Sn3SiS6 (R3) | HSE (remark: doubtful: it includes the strain energy of another functional's geometry) | enthalpy of mixing ΔH_mix from the R-3 end members Si2S3 and Sn2S3: -42.83 meV atom⁻¹